Computed values

AgSb in P6̄m2 was studied in PBE+D3, where its calculated electronic band gap equals 0.0 eV.